Computed values

When tetragonal GaAu4Ag3 (I4/mmm) is calculated with r2SCAN, the worst-axis ρ_0λ is 16.8 ×10⁻¹⁶ Ω m².
When tetragonal Pt6VTa (P4/mmm) is calculated with r2SCAN, the worst-axis ρ_0λ is 39.8 ×10⁻¹⁶ Ω m² and the degree of transport spin polarisation is 26 %.
When ScRh4Ge2 (Pnma) is calculated with r2SCAN, the worst-axis ρ_0λ is 49.2 ×10⁻¹⁶ Ω m².
We ran r2SCAN on CaAgSn2 (P4/mmm) and found that its worst-axis ρ_0λ is 13.6 ×10⁻¹⁶ Ω m².